Computed values

Crystal & Symmetry & System & Functional & Result \\
\hline
Pt$_{3}$Ge & No. 140 & - & r²SCAN & volume 15 Å³/atom \\
Ca$_{6}$Au & No. 11 & - & r²SCAN & formation energy -0.3 eV/atom \\
(100)-oriented Zn$_{2}$Sn$_{2}$As$_{3}$P surface & No. 5 & - & r²SCAN+rVV10 & surface energy 0.9 J/m2 \\
(11$\bar{2}$0)-oriented CuPt-ordered Ga$_{2}$AsP surface & - & - & r²SCAN+rVV10 & ionization potential 5.3 eV \\
TbMn$_{6}$Ge$_{6}$ & No. 191 & - & r²SCAN+DMFT at 600 K with a fixed double counting, paramagnetic, from the conductivity under 0.5 eV & plasma energy of the conductivity under 0.5 eV by DMFT 3.50 eV \\
CuBe$_{2}$GaS$_{4}$ & No. 82 & temperature: 300 & r²SCAN & lattice thermal conductivity in its best direction at 300 K by the Boltzmann equation in r2SCAN 16.23 W/(m K); mean lattice thermal conductivity with one isotope of each element at 300 K by the Boltzmann equation in r2SCAN 16.41 W/(m K); share of the heat-carrying phonons' scattering that is by four-phonon collisions at 300 K by the Boltzmann equation in r2SCAN 9.0 %; free path beyond which half of the heat is carried at 300 K by the Boltzmann equation in r2SCAN 268.2 nm; lattice thermal conductivity along a at 300 K by the Boltzmann equation in r2SCAN 16.23 W/(m K); lattice thermal conductivity along b at 300 K by the Boltzmann equation in r2SCAN 16.23 W/(m K) \\
zircon-type ScPO$_{4}$ & No. 141 & - & Boltzmann equation in r²SCAN & share of the lattice thermal conductivity that is tunnelling between modes at 300 K by the Boltzmann equation in r2SCAN 3.85 %; ratio of the best direction's lattice thermal conductivity to the worst's at 300 K by the Boltzmann equation in r2SCAN 1.54; lattice thermal conductivity in its worst direction at 300 K by the Boltzmann equation in r2SCAN 14.24 W/(m K); mean width of the phonons, as a share of their frequency, at 300 K by the Boltzmann equation in r2SCAN 1.10 %; mean lattice thermal conductivity at 300 K by the Boltzmann equation in r2SCAN 16.78 W/(m K); mean lattice thermal conductivity in r2SCAN at 300 K in grains of 20 nm 7.52 W/(m K) \\
CsVN$_{2}$ & No. 227 & - & r²SCAN & lattice thermal conductivity along a at 300 K by the Boltzmann equation in r2SCAN 8.24 W/(m K); lattice thermal conductivity along b at 300 K by the Boltzmann equation in r2SCAN 8.24 W/(m K); lattice thermal conductivity along c at 300 K by the Boltzmann equation in r2SCAN 8.24 W/(m K); free path beyond which half of the heat is carried at 300 K by the Boltzmann equation in r2SCAN 5.6 nm; mean lattice thermal conductivity with one isotope of each element at 300 K by the Boltzmann equation in r2SCAN 8.25 W/(m K); share of the heat-carrying phonons' scattering that is by four-phonon collisions at 300 K by the Boltzmann equation in r2SCAN 16.0 % \\